{"compound": "sodium chloride", "method": "LDA", "average electron effective mass [m₀]": 0.37}
{"compound": "yttrium monocarbide", "space_group": "P-6m2", "method": "HSE06", "calculated Eg [eV]": 0.00}